formula  space group  system  method  surface energy [J m⁻²]
NiPdTe  P4/nmm  (201) facet, non-spin-polarized  r²SCAN  0.6
CaTi₂Ir₂  I4/mmm  (101) facet  r²SCAN+rVV10  1.9